DFT results

1. InMgLu (P-62m, no. 189): phonons alone in r2SCAN, at 300 K r2SCAN electron mean free path at room temperature 26.0 nm